crystal & symmetry & method & remark & energy of formation [eV per atom] \\
\hline
SnGe3S8 & P1 & rev-vdW-DF2 & - & -0.33 \\
AuLaO & P4/nmm & DFT-PBEsol & - & -2.20 \\
Mg2Sr3BaP4 & Cm & r2SCAN+D3(BJ) & doubtful: it includes the strain energy of another functional's geometry & -1.23 \\
Hf4Nb4ZnIn & Cmmm & PET-OMat-S (machine-learned potential) & - & -0.11 \\